Crystal; Theory; Minimum bond length from adsorbed-species carbon to surface rhodium [Å]; d_max(C-C) within the adsorbate [Å]
cyclo-C(CHCH₂)CHCHCHCH_ads at the Rh(111) surface; rev-vdW-DF2; 2.11; 1.48